Computed values

Ru(0001) (clean surface), RuO4 adsorbed on a full inhibitor layer of isopropanol (bound by iPrOH → C3H7O* + ½ H2; 3.8 per nm²), less one molecule per cell,, supercell area of 1.57 nm² / rev-vdW-DF2//r²SCAN+rVV10 (remark: not checked against measurements) / ΔE_ads for the molecularly adsorbed state (negative = stable) -4.09 eV
amorphous SiO2 surface bearing 4.1 OH groups per nm², tetrakis(dimethylamido)titanium adsorbed on a full inhibitor layer of bis(dimethylamino)dimethylsilane (bound by SiMe2(NMe2)2 + H* → SiC4H12N* + C2H7N; 2.1 per nm²), supercell area of 1.45 nm² / HSE06-D3(BJ)//r²SCAN+rVV10 (remark: not checked against measurements; one patch of a glass that a learned potential made; the slab has a lower form) / ΔE_ads for the molecularly adsorbed state (negative = stable) -0.77 eV
amorphous Ta2O5 surface bearing 4.7 OH groups per nm², tetrakis(dimethylamido)hafnium adsorbed on a full inhibitor layer of butylphosphonic acid (bound by BuPO3H2 + OH* → PC4H10O3* + H2O; 4.7 per nm²), supercell area of 1.27 nm² / ωB97M-V//r²SCAN+rVV10 (remark: not checked against measurements; one patch of a glass that a learned potential made; the slab has a lower form) / ΔE_ads for the molecularly adsorbed state (negative = stable) -0.83 eV
clean (100)-oriented TiN surface, (1-ethyl-1,4-cyclohexadiene)(ethylbenzene)ruthenium adsorbed on a full inhibitor layer of acetic acid (bound by AcOH → C2H3O2* + ½ H2; 5.6 per nm²), supercell area of 1.78 nm² / optB88-vdW//r²SCAN+rVV10 (remark: not checked against measurements; its electronic state is in doubt) / ΔE_ads for the molecularly adsorbed state (negative = stable) -0.75 eV
amorphous HfO2 surface bearing 6.7 OH groups per nm², bis(cyclopentadienyl)dimethylhafnium adsorbed on a full inhibitor layer of bis(dimethylamino)dimethylsilane (bound by SiMe2(NMe2)2 + H* → SiC4H12N* + C2H7N; 1.7 per nm²), less one molecule per cell,, supercell area of 1.19 nm² / optB88-vdW//r²SCAN+rVV10 (remark: not checked against measurements; one patch of a glass that a learned potential made) / ΔE_ads for the molecularly adsorbed state (negative = stable) -1.36 eV
amorphous WO3 with an OH density of 4.1 nm⁻², as a model of native W oxide, aniline adsorbed, supercell area of 1.46 nm² / r²SCAN+rVV10 (remark: not checked against measurements; one patch of a glass that a learned potential made) / ΔE_ads for the molecularly adsorbed state (negative = stable) -1.09 eV
amorphous Si3N4 surface with 4.3 NH2 nm⁻² and 4.3 NH nm⁻², bis(cyclopentadienyl)dimethylhafnium adsorbed on a full inhibitor layer of acetylacetone (enol) (bound by Hacac + NH2* → C5H7O2* + NH3; 3.4 per nm²), supercell area of 1.16 nm² / ωB97M-V//r²SCAN+rVV10 (remark: not checked against measurements; one patch of a glass that a learned potential made; the slab has a lower form) / ΔE_ads for the molecularly adsorbed state (negative = stable) -0.85 eV
bare W(110), bis(tert-butylimido)bis(dimethylamido)molybdenum adsorbed on a full inhibitor layer of (dimethylamino)trimethylsilane (bound by SiMe3(NMe2) → SiC5H14N* + ½ H2; 2.0 per nm²), less one molecule per cell,, 1.48 nm² cell / rev-vdW-DF2//r²SCAN+rVV10 (remark: not checked against measurements; the inhibitors move aside, over an unknown barrier) / ΔE_ads for the molecularly adsorbed state (negative = stable) -2.78 eV
amorphous Al2O3 surface bearing 7.2 OH groups per nm², trimethylaluminium adsorbed on a full inhibitor layer of aniline (bound by aniline + OH* → C6H6N* + H2O; 4.5 per nm²), supercell area of 1.11 nm² / HSE06-D3(BJ)//r²SCAN+rVV10 (remark: not checked against measurements; one patch of a glass that a learned potential made; the slab has a lower form) / ΔE_ads for the molecularly adsorbed state (negative = stable) -0.51 eV
H-passivated 4H-SiC(0001) with one H atom per top-layer Si, butanethiol adsorbed, supercell area of 0.98 nm² / ωB97M-V//r²SCAN+rVV10 (remark: not checked against measurements; on the hexagonally stacked one of this polytype's two terraces) / ΔE_ads for the molecularly adsorbed state (negative = stable) -0.46 eV
Cu(111) (clean surface), tetrakis(dimethylamido)hafnium adsorbed on a full inhibitor layer of 2,2,6,6-tetramethyl-3,5-heptanedione (enol) (bound by Hthd → C11H19O2* + ½ H2; 1.3 per nm²), supercell area of 1.48 nm² / r²SCAN+rVV10 (remark: not checked against measurements; the inhibitors move aside, over an unknown barrier) / ΔE_ads for the molecularly adsorbed state (negative = stable) -1.02 eV
Mo(110) (clean surface), Mo(CO)6 adsorbed on a full inhibitor layer of methanesulfonic acid (bound by MeSO3H → CH3SO3* + ½ H2; 5.9 per nm²), supercell area of 1.54 nm² / rev-vdW-DF2//r²SCAN+rVV10 (remark: not checked against measurements) / ΔE_ads for the molecularly adsorbed state (negative = stable) -0.39 eV